With r²SCAN+rVV10, we obtain for monoclinic C$_{6}$H$_{4}$N$_{2}$S$_{4}$ (space group P2$_{1}$/c, monoclinic) a S 3p orbital occupancy per atom of 3.8 and an occupied S 3p band centre relative to the VBM of -4.59 eV. With r²SCAN+rVV10, we obtain for rhombohedral ScH$_{2}$Br (space group R$\bar{3}$m, rhombohedral) an average electron effective mass of 0.97 m₀.